DFT results

Compound  Case  Theory  Remark  Result
the transition state of the gas-phase ligand exchange NbCl5 + Al(CH3)3 → Nb(CH3)Cl4 + Al(CH3)2Cl  singlet path, step 2 of 2  ωB97X-D3(BJ)  -  r(Nb–Cl) of the scissile bond 2.78 Å; Mayer bond order for the niobium–chlorine bond that undergoes cleavage in the reaction 0.40; r(Al–C) of the scissile bond 2.90 Å; Mayer bond order for the aluminum–carbon bond that undergoes cleavage in the reaction 0.10; Nb-C internuclear distance for the bond formed in going from reactants to products 2.19 Å; Nb-C Mayer bond order (bond formed by the reaction) 1.06
gaseous NbCl⁻  sextet, anion of: niobium monochloride  ωB97X-D3(BJ)  a ground state's spin is unsure  R_Nb–Cl 2.454 Å
the gas-phase protolysis NbF5 + HCl → NbClF4 + HF  -  ωB97X-D3(BJ)  -  interatomic distance R(Nb-Cl) of the newly created bond in the first product 2.25 Å; MBO(Nb–Cl) for the new bond in the first product 1.12; Hirshfeld atomic charge of niobium in product 1 1.06 e; length of the newly formed H–F bond in the second product 0.93 Å; Mayer bond order (MBO) of the newly formed H–F bond in the second product 0.97
NbCl₅ + SiH(CH₃)₃ → NbHCl₄ + SiCl(CH₃)₃ TS (ligand exchange, gas phase)  reaction path with 2S+1 = 1  ωB97X-D3(BJ)  -  Nb···Cl separation in the bond undergoing cleavage 2.54 Å; Nb-Cl Mayer bond order (breaking bond) 0.63; Si···H separation in the bond undergoing cleavage 1.79 Å; Si-H Mayer bond order (breaking bond) 0.26; forming Nb–H bond length 1.77 Å; Mayer's bond order for the nascent niobium-hydrogen bond 0.63
gas-phase ligand exchange between Nb(CH₃)₃Cl₂ and Al(CH₃)₃ to form Nb(CH₃)₄Cl and Al(CH₃)₂Cl  -  ωB97X-D3(BJ)  -  bond length r(Nb–Cl) (reactant 1, reacting bond) 2.32 Å; Mayer bond order in reactant 1 of the Nb–Cl bond involved in the reaction 1.15; q(Nb) (Hirshfeld, reactant 1) 0.79 e; reacting Al-C bond distance in reactant 2 1.96 Å; BO_Mayer(Al–C) of the reacting bond in reactant 2 1.05; aluminum partial charge in reactant 2 (Hirshfeld scheme) 0.59 e
transition state for the gas-phase silylation reaction NbCl₅ + SiH₄ → Nb(SiH₃)Cl₄ + HCl  reaction path with 2S+1 = 1  ωB97X-D3(BJ)  -  Nb···Cl separation in the bond undergoing cleavage 2.77 Å; Nb-Cl Mayer bond order (breaking bond) 0.49; H···Si separation in the bond undergoing cleavage 1.93 Å; H-Si Mayer bond order (breaking bond) 0.17; forming Nb–Si bond length 2.66 Å; Mayer's bond order for the nascent niobium-silicon bond 0.82
gas-phase ligand exchange between NbF₅ and SiCl₄ to form NbClF₄ and SiCl₃F  -  ωB97X-D3(BJ)  -  interatomic distance R(Nb-Cl) of the newly created bond in the first product 2.25 Å; MBO(Nb–Cl) for the new bond in the first product 1.12; Hirshfeld atomic charge of niobium in product 1 1.06 e; length of the newly formed Si–F bond in the second product 1.58 Å; Mayer bond order (MBO) of the newly formed Si–F bond in the second product 1.18; charge on the silicon centre in the second product by Hirshfeld partitioning 0.42 e